| crystal | space group | functional | result |
|---|---|---|---|
| strontium palladium oxide SrPd<sub>3</sub>O<sub>4</sub> | Pm-3n | DFT (r2SCAN) | ħω_p 0.97 eV; √⟨v_F²⟩ 1.79 ×10⁵ m/s; resistivity–mean free path product (ρλ) 107 ×10⁻¹⁶ Ω m² |
| BaAg2ZrBr8 | P-1 | r2SCAN+rVV10 | heat of formation -1.39 eV/atom |